{"compound": "alpha-quartz silicon(IV) oxide", "system": "Cu dopant on a Si site, lowest-energy structure taken separately for each charge", "method": "DFT-r2SCAN", "remark": "the supercell may bias an open shell's anisotropy; not checked against measurements", "P_min (q = 0), lowest principal value of the elastic dipole tensor P_ij (P > 0 for expansion) [eV]": -0.9, "intermediate principal elastic dipole component, charge 0 (sign convention: positive = expansive) [eV]": 0.1, "highest principal component of the elastic dipole tensor, P_max (charge state 0, positive for expansion of the host) [eV]": 2.7}
{"compound": "IrCl(CO)3* + AlI2* -> Ir(CO)3* + AlClI2* on Al/Ir-terminated IrAl (110)", "method": "rev-vdW-DF2", "remark": "this method missed its lab check; only an estimate, as no saddle converged; the top lies below the separated reactants or products", "E_TS − E_IS, with the reactants adsorbed separately as the initial state [eV]": -0.14}
{"compound": "low-density amorphous structure of InGaZnO4 at 4.75 grams per cubic centimetre", "system": "In atom (bonded to 6 O; 3.39 Å from the defect) at an O vacancy holding one H (charge -1; as H on metal; the missing O was bonded to 3 In; nearest metals In at 2.0 Å, In at 2.2 Å, In at 2.3 Å, Ga at 3.2 Å and Zn at 3.6 Å)", "method": "DFT-r2SCAN", "remark": "such values missed their lab check, which had only other elements; a learned potential made the glass; it may ionize in a larger cell; metals trap two of the electrons, and in HSE06 such forms are almost never as stable as charge +1", "¹¹⁵In quadrupolar coupling constant C_Q [MHz]": -248, "quadrupolar asymmetry parameter η_Q": 0.71}
{"compound": "the reaction CCCHO* → CCCO* + H* on Ru(10-15)", "method": "harmonic transition-state theory on rev-vdW-DF2", "remark": "this method missed its lab check on barriers", "lg(k_fwd/s⁻¹) at 200 °C": 8.7, "lg(k_fwd/s⁻¹) at 300 °C": 9.6, "lg(k_fwd/s⁻¹) at 400 °C": 10.2, "log10 of the site-normalized backward rate constant in s⁻¹ at unit coverages, 300 °C": 6.6}
{"compound": "gaseous WOCl4(AsH3)", "system": "name: (arsine)tetrachlorooxotungsten", "method": "ωB97X-D3(BJ)", "d(W–O) [Å]": 1.670, "center-to-ligand W-Cl separation [Å]": 2.303, "d(W–As) [Å]": 2.856, "smallest angle between W–As and W–Cl bonds at the same W atom [deg]": 78, "max. bond angle As-W-Cl [deg]": 82, "As–W–O valence angle [deg]": 178}
{"compound": "Co", "space_group": "Fm-3m", "method": "r2SCAN on rescaled PBEsol geometries", "remark": "not checked against measurements", "area-normalized bulk ballistic conductance G_bal/A along [100] at room temperature [×10¹⁵ S/m²]": 1.26}
{"compound": "the gas-phase reaction SnF4(OMe2) → SnF4 + Me2O", "method": "PBE0-D3(BJ)", "d(Sn-O) to the leaving ligand in the reactant [Å]": 2.249, "summed Wiberg-Mayer bond order to the departing ligand": 0.29, "relaxed force constant of the bond that breaks [N/m]": 82, "Bader charge of the leaving ligand in the reactant [e]": 0.11, "D_e to unrelaxed fragments [kJ/mol]": 126}
{"compound": "clean Cu2O(111)", "system": "ordered monolayer of the phosphonic acid C12H24F3O3P (R-PO(OH)2 → RPO3H* + H*, R = 12,12,12-trifluorododecyl, H* on a surface anion)", "method": "BEEF-vdW on rev-vdW-DF2 geometries", "remark": "not checked against measurements; a non-stoichiometric surface may be more stable; a small difference, which magnifies errors; at one density or more, includes a rearrangement of the surface; at one density or more, a proton has passed between the heads, so the equation gives their average form", "differential reaction energy per molecule from 2.15 to 3.23 molecules/nm² (negative = favorable) [eV]": -3.4}
{"compound": "non-crystalline In–Ga–Zn oxide with [In]:[Ga]:[Zn] = 2:1:1", "system": "O atom (neighbours Ga at 1.92 Å (which has 5 O), In at 2.08 Å (6 O), In at 2.11 Å (6 O)), defect-free, melt-quenched sample 4, broadened by 1 eV, energy scale aligned to the experimental peak of ZnO", "method": "r2SCAN with a full core hole", "remark": "not checked against measurements; a learned potential made the glass", "X-ray absorption cross-section σ at O K-edge peak 1 of 3 [Mb]": 0.89, "O K-edge XANES peak height (absolute cross section, 2nd of 3 peaks) [Mb]": 0.81, "O K-edge absorption cross section at the 3rd of 3 peaks [Mb]": 0.47}
{"compound": "zincite (zinc monoxide)", "system": "N-N pair (N_O–N_O), charge -1, spin 1/2, about Cs symmetry, nucleus: Zn with 1 N at 1.93 Å and 3 O at 2.00 to 2.01 Å, 1.93 Å from the atom with the most spin, mean of 2 alike", "method": "r2SCAN on HSE06 geometries", "remark": "the isotropic part lacks core polarization", "isotropic hyperfine coupling constant of ⁶⁷Zn [MHz]": -16.7, "axial hyperfine parameter b(⁶⁷Zn) (where A∥ = a + 2b) [MHz]": -1.48}
{"compound": "gas-phase dissociative electron attachment e⁻ + Me2S2 → CH3SS⁻ + CH3", "system": "parent molecule: dimethyl disulfide", "method": "r2SCAN-D4//ωB97X-D3(BJ)", "remark": "not checked against measurements", "thermochemical threshold at 0 K [eV]": 0.63}
{"compound": "H2S on O-terminated TiN(111), with a full O layer occupying the next N layer's sites", "system": "molecular adsorption, coverage 1.08 nm⁻²", "method": "r2SCAN+rVV10", "remark": "an idealized termination", "closest nonbonded contact between adsorbate S and surface Ti [Å]": 4.02, "largest adsorption-induced change in S-H bond length [Å]": 0.002}
{"compound": "gas-phase reaction InCl2(OEt) → InCl2 + OEt", "method": "a collision-limit estimate on CCSD(T)//PBE0-D3(BJ)", "remark": "not checked against measurements", "upper limit of log10 k∞ (k∞ in s⁻¹) at 200 °C": -13.0, "upper limit of log10 k∞ (k∞ in s⁻¹) at 300 °C": -7.3, "upper limit of log10 k∞ (k∞ in s⁻¹) at 400 °C": -3.3}
{"compound": "V + Ge system (two neutral atoms in free space)", "system": "pair energy minus the sum of the isolated-atom energies, lowest state found", "method": "scalar-relativistic MP2", "remark": "not checked against measurements", "potential energy of interaction with the atoms 0.25 Å apart [eV]": 7940.5, "potential energy of interaction with the atoms 0.3 Å apart [eV]": 5153.4, "potential energy of interaction with the atoms 0.35 Å apart [eV]": 3540.4, "potential energy of interaction with the atoms 0.4 Å apart [eV]": 2509.6, "potential energy of interaction with the atoms 0.45 Å apart [eV]": 1739.7, "potential energy of interaction with the atoms 0.5 Å apart [eV]": 1231.9}
{"compound": "cristobalite-like germanium(IV) selenide", "space_group": "I-42d, No. 122", "system": "O dopant on a Se site", "method": "r2SCAN+rVV10", "Bader charge of the O atom in charge state 0 [e]": -1.23, "Bader charge of the O atom in charge state -2 [e]": -1.23}
{"compound": "otherwise H-terminated GaN(0001)-(2×2) with N adatoms", "system": "reaction CH3* + H* → CH4(g) (recombinative desorption) at an adatom and the nearest rest atom (N-CH3 and Ga-H), 1.05 nm² slab cell", "method": "RPBE//r2SCAN+rVV10", "remark": "not checked against measurements", "reaction energy to the separated products [eV]": 1.36, "reaction energy, final state = products on the surface before desorption [eV]": 1.49, "desorption energy of the gas-phase product [eV]": -0.13}
{"compound": "IrF6* + SiCl3* → IrF5* + SiCl3F* on the Si-terminated IrSi(011) surface (b < a < c)", "method": "harmonic transition-state theory on rev-vdW-DF2", "remark": "this method missed its lab check on barriers; only an estimate, as no saddle converged; further bonds break past the saddle", "log10 of the forward rate coefficient in s⁻¹ per surface site at 200 °C, for unit coverages of the reactants": 9.6, "log10 of the forward rate coefficient in s⁻¹ per surface site at 300 °C, for unit coverages of the reactants": 10.0, "log10 of the forward rate coefficient in s⁻¹ per surface site at 400 °C, for unit coverages of the reactants": 10.3, "log10 of the site-normalized backward rate constant in s⁻¹ at unit coverages, 300 °C": -0.5}
{"compound": "the reaction HCN* → CN* + H* on Si-terminated Mo3Si(110)", "method": "harmonic transition-state theory on r2SCAN+rVV10//rev-vdW-DF2", "remark": "the same calculation in rev-vdW-DF2 missed its lab check on barriers", "lg(k_fwd/s⁻¹) at 200 °C": 3.3, "lg(k_fwd/s⁻¹) at 300 °C": 5.2, "lg(k_fwd/s⁻¹) at 400 °C": 6.5, "log10 of the site-normalized backward rate constant in s⁻¹ at unit coverages, 300 °C": 10.3, "log10 of the reaction probability per gas-surface collision at 300 °C": 0.0}
{"compound": "dissociation of adsorbed NH into adsorbed H and N on Rh(111) with 4.0 preadsorbed C atoms per nm²", "system": "simulation cell of 1.01 nm² in the surface plane", "method": "harmonic transition-state theory on RPBE//rev-vdW-DF2", "log10 of the site-normalized backward rate constant in s⁻¹ at unit coverages, 300 °C": 5.6}
{"compound": "anatase titanium(IV) oxide", "space_group": "I41/amd, No. 141", "system": "F interstitial", "method": "DFT-r2SCAN", "remark": "this charge state isn't settled", "Bader charge of the F atom in charge state +3 [e]": -0.76}
{"compound": "hydroxyl-covered (-111) face of monoclinic-phase HfO2 with 2.3 singly coordinated and 2.3 bridging OH species per nm²", "system": "reaction HfCl4 → HfCl3* + Cl*, lateral cell area: 1.31 nm²", "method": "r2SCAN+rVV10", "remark": "other bonds change too", "d_TS(Hf–O) of the bond formed in the reaction [Å]": 2.15, "d_TS(Cl–Hf) of the bond formed in the reaction [Å]": 2.45, "d_TS(Hf–Cl) of the bond cleaved in the reaction [Å]": 3.57, "lower bound on the imaginary frequency of the transition state [cm⁻¹]": 99}
{"compound": "bare (110) face of molybdenum", "system": "trimethylgallium adsorbed on a full inhibitor layer of (dimethylamino)trimethylsilane (bound by SiMe3(NMe2) → SiC5H14N* + ½ H2; 2.0 per nm²), lateral cell area: 1.54 nm²", "method": "r2SCAN+rVV10", "remark": "not checked against measurements; it binds more strongly between the inhibitors", "adsorption energy of the intact molecule, negative when bound [eV]": -0.45}
{"compound": "H interstitial in amorphous Ga-Zn-O (Ga:Zn = 1:5)", "system": "S7 (150-atom structural model)", "method": "r2SCAN + transition-state theory", "remark": "a learned potential made the glass; the activation energy is too high, to judge by measurements", "effective activation energy of defect diffusion, charge state +1, 100 to 400 °C [eV]": 1.29, "log10 of the pre-exponential factor of the diffusion coefficient in cm²/s, q = +1, from 100 to 400 °C": -0.8}
{"compound": "Be + Xe system (two neutral atoms in free space)", "system": "lowest electronic state found, head-on collision, vs. center-of-mass energy", "method": "scalar-relativistic ωB97M-V", "remark": "not checked against measurements", "closest-approach distance at 1000 eV [Å]": 0.3821, "closest-approach distance at 3000 eV [Å]": 0.2368}
{"compound": "gas-phase dissociation InMe3(C2H4)⁺ → InMe3 + C2H4⁺", "method": "ωB97M-V//ωB97X-D3(BJ)", "remark": "not checked against measurements", "energy of dissociation at 0 K [eV]": 2.77}
{"compound": "antiphase boundary on (1 1 0) with displacement vector 1/2[1 -1 0] in L12 Al3Lu", "method": "PBEsol + Landauer transport", "remark": "the same calculation in r2SCAN missed its lab check on pure metals' clean boundaries", "areal resistance [fΩ m²]": 1.40, "mean electron reflectivity [%]": 45.7, "G/A (Landauer) [×10¹⁵ S/m²]": 0.3266}
{"compound": "cleavage of Ti(CH3)Cl2* into TiCl2* and CH3* on γ-TiAl(110) terminated by Al", "method": "harmonic transition-state theory on optB88-vdW//rev-vdW-DF2", "remark": "the same calculation in rev-vdW-DF2 missed its lab check on barriers; the saddle has no imaginary mode on a rigid slab; the saddle is mainly another motion than the bond's breaking", "lg(k_fwd/s⁻¹) at 200 °C": 6.0, "lg(k_fwd/s⁻¹) at 300 °C": 7.2, "lg(k_fwd/s⁻¹) at 400 °C": 8.1, "log10 of the site-normalized backward rate constant in s⁻¹ at unit coverages, 300 °C": 8.0}
{"compound": "interstitial Mo in a-SiCN:H with 39 at.% H", "system": "charge state 0, ground-state site in each structural model, averaged over models", "method": "r2SCAN+rVV10 on r2SCAN geometries", "remark": "not checked against measurements; the glass is a bond-switching model", "formation energy in the Mo-rich limit (bulk Mo reference) [eV]": 2.81, "insertion energy relative to an isolated Mo atom [eV]": -3.17}
{"compound": "Si(OH)F2-F in water", "system": "prior to attack on the bond marked by the dash", "method": "B3LYP-D4/C-PCM", "silicon–fluorine separation along the bond to the leaving group [Å]": 1.582}
{"compound": "beta-trisilicon tetranitride", "system": "Ta dopant on a Si site, charge 0, spin 1/2, about Cs symmetry, nucleus: Si with 4 N at 1.69 to 1.74 Å, 3.04 Å from the atom with the most spin, mean of 2 alike", "method": "DFT-HSE06", "remark": "the isotropic part lacks core polarization", "weakest principal silicon-29 hyperfine coupling [MHz]": -43.2, "²⁹Si A-tensor principal component of second-largest magnitude [MHz]": -43.5, "largest-magnitude principal value of the ²⁹Si hyperfine tensor [MHz]": -51.7}
{"compound": "near-interface interstitial H atom in the pseudomorphic Al0.25Ga0.75N-on-GaN(0001) stack", "system": "2.5 Å into the Al0.25Ga0.75N from interface 1, the Ga face, (0001), of GaN against Al0.25Ga0.75N, bonded to 1 N at charge +1, bonded to 3 Ga at charge -1, Fermi level at the VBM of GaN, against H2 molecules", "method": "HISS", "remark": "one site in one model; not checked against measurements", "formation energy for a defect charge of +1 [eV]": -1.04, "formation energy for a defect charge of 0 [eV]": 3.11, "formation energy for a defect charge of -1 [eV]": 5.44}
{"compound": "an isolated pair of neutral Fe and Tl atoms", "system": "lowest electronic state found, head-on collision, by centre-of-mass energy", "method": "scalar-relativistic PBE0", "remark": "not checked against measurements", "closest-approach distance at 300 eV [Å]": 0.888, "closest-approach distance at 1000 eV [Å]": 0.658, "closest-approach distance at 3000 eV [Å]": 0.4792}